| Formula | Symmetry | System | Theory | Remark | Result |
|---|---|---|---|---|---|
| SbO2(OH) | Fdd2 | - | DFT-r2SCAN | - | formation energy per atom -1.28 eV atom⁻¹ |
| Hf₃Lu₄O₁₂ | P1̄, triclinic | - | DFT-r2SCAN | - | formation energy per atom -3.85 eV atom⁻¹ |
| Fe2O(PO4) | C2/c | - | r2SCAN+U | - | formation energy per atom -2.08 eV atom⁻¹ |
| CdNi₄Tm | F4̄3m, cubic | - | r2SCAN, for the best-conducting or the mean polarisation | above a zero of ε1 at 0.39 eV that is too damped to count | first plasmon energy Ep (best-conducting or mean polarisation) 9.02 eV |
| BeCs₂O₂ | P2₁/c, monoclinic | - | an independent-particle absorption spectrum (r2SCAN+rVV10, shifted to HSE06's gap) | - | calculated optical absorption edge minus bandgap 0.53 eV; 589 nm birefringence 0.057; real part of the complex refractive index at 589 nm 1.79 |
| Pt₂Y₂O₇ | Fd3̄m, cubic | temperature: 300, grain: 20, mass of: Pt, mass: 54.9 | Boltzmann equation in r2SCAN, with Pt's mass set to 54.9 | - | wave-like tunneling fraction of the lattice thermal conductivity at room temperature from the Boltzmann transport equation in r2SCAN with the mass of one element altered 4.06 %; four-phonon contribution to the total scattering rate of heat-carrying phonons at room temperature with one element's mass modified (BTE, r2SCAN) 3.9 %; Λ50 at room temperature (phonon BTE, r2SCAN, mass of one element changed) 249.0 nm; κL along a at room temperature (BTE, r2SCAN, one element's mass modified) 17.42 W m⁻¹ K⁻¹; b-axis lattice thermal conductivity at room temperature (BTE, r2SCAN) with the atomic mass of one element changed 17.42 W m⁻¹ K⁻¹; phonon thermal conductivity in the c direction at room temperature from the BTE with r2SCAN force constants and one element assigned a different mass 17.42 W m⁻¹ K⁻¹ |
| Nb3Ge2 | P4/mbm | - | r2SCAN+rVV10 | - | density ρ 8.48 g/cm^3; energy relative to competing phases 42 meV atom⁻¹; energy of cohesion 6.21 eV atom⁻¹; density of states at the Fermi level 0.61 per eV per atom |
| Pt₃Ta(021) surface | Pmmn, orthorhombic | - | DFT-r2SCAN | - | surface formation energy 2.21 J m-2 |
| Cs3MnF7 | P4/mbm | - | HSEsol | - | calculated E_gap 4.39 eV |
| double perovskite InBa₂SbO₆ | - | - | phonons at Γ and the response to a field (r2SCAN) | - | DC dielectric constant specified in the AMSET settings 18.2; effective polar-optical-phonon (POP) energy 53 meV |
| ordered KTa₀.₇₅Nb₀.₂₅O₃(112̄0) surface | R3̄m, rhombohedral | - | DFT-r2SCAN | - | surface formation energy 1.12 J m-2 |
| Sr2AlNbO6 | Fm-3m | - | r2SCAN0 | - | magnetic moment per atom 0.00 μB per atom |